According to r²SCAN, ordered K1.5Na0.5MoO4 [C2/c] has a quadrupole coupling size (Mo) of 2.77 MHz and a highest NQR line (Mo) of 0.737 MHz.

According to r2SCAN+U, KCoCl3 [P63/mmc] has an electron mass (in the ab plane) of 29 m_e.